Simulation summary

[AM05] RbKInF5 [Pmmm, no. 47] (remark: doubtful: it includes the strain energy of another functional's geometry): ΔH_f = -2.6 eV/atom